First-principles data

LaFe2Ga in Pmma by r²SCAN (remark: metallic, and in good metals electrons carry most of the heat) => bulk modulus divided by modulus of rigidity 1.86, longitudinal sound velocity 4.29 km/s, shear sound velocity 2.40 km/s, average sound velocity 2.67 km/s, characteristic Debye temperature Θ 299 K, κ_L,min 0.71 W/(m K)
Pd₄AuB in C2/c, no. 15 by r²SCAN (remark: metallic, and in good metals electrons carry most of the heat) => bulk modulus divided by modulus of rigidity 3.61, longitudinal sound velocity 4.36 km/s, shear sound velocity 1.96 km/s, average sound velocity 2.21 km/s, characteristic Debye temperature Θ 272 K, κ_L,min 0.78 W/(m K)
TaNiPtCu in I4̄m2, no. 119 by r²SCAN (remark: metallic, and in good metals electrons carry most of the heat) => bulk modulus divided by modulus of rigidity 3.35, longitudinal sound velocity 4.71 km/s, shear sound velocity 2.18 km/s, average sound velocity 2.45 km/s, characteristic Debye temperature Θ 306 K, κ_L,min 0.89 W/(m K)
Mg₃Au₄Al₄ in Immm, no. 71 by r²SCAN (remark: metallic, and in good metals electrons carry most of the heat) => bulk modulus divided by modulus of rigidity 3.77, longitudinal sound velocity 4.03 km/s, shear sound velocity 1.78 km/s, average sound velocity 2.01 km/s, characteristic Debye temperature Θ 227 K, κ_L,min 0.61 W/(m K)
Ni5GeTe2 in I4/mmm by r²SCAN+rVV10 (remark: metallic, and in good metals electrons carry most of the heat) => bulk modulus divided by modulus of rigidity 1.38, longitudinal sound velocity 3.60 km/s, shear sound velocity 2.18 km/s, average sound velocity 2.41 km/s, characteristic Debye temperature Θ 286 K, κ_L,min 0.70 W/(m K)
YRuGa₂ in P2₁/m, no. 11 by r²SCAN (remark: metallic, and in good metals electrons carry most of the heat) => bulk modulus divided by modulus of rigidity 2.19, longitudinal sound velocity 4.77 km/s, shear sound velocity 2.54 km/s, average sound velocity 2.84 km/s, characteristic Debye temperature Θ 323 K, κ_L,min 0.80 W/(m K)
Ca3Ag4Al2 in C2/m by r²SCAN (remark: metallic, and in good metals electrons carry most of the heat) => bulk modulus divided by modulus of rigidity 2.46, longitudinal sound velocity 4.07 km/s, shear sound velocity 2.09 km/s, average sound velocity 2.34 km/s, characteristic Debye temperature Θ 245 K, κ_L,min 0.57 W/(m K)
HfZr3Au2 in P4mm by r²SCAN (remark: metallic, and in good metals electrons carry most of the heat) => bulk modulus divided by modulus of rigidity 2.55, longitudinal sound velocity 4.21 km/s, shear sound velocity 2.14 km/s, average sound velocity 2.39 km/s, characteristic Debye temperature Θ 259 K, κ_L,min 0.62 W/(m K)